DFT results

Crystal; Space group; Functional; Remark; Result
LiSe8; C2/m; rVV10; -; "D_calc 4.465 g/cm^3; average nearest-neighbor distance 2.283 angstrom; lattice parameter along the a axis 11.27 angstrom; b 8.301 angstrom; lattice parameter c 5.567 angstrom; β angle of the conventional unit cell 114.2 °"
ScZrRuCo; F-43m; DFT-r2SCAN; doubtful: a missing or small moment may come from starting with too little spin, or none; "D_calc 7.602 g/cm^3; average nearest-neighbor distance 2.759 angstrom; lattice parameter along the a axis 6.372 angstrom; ⟨d⟩ from the Co site to its 8 NNs 2.759 angstrom"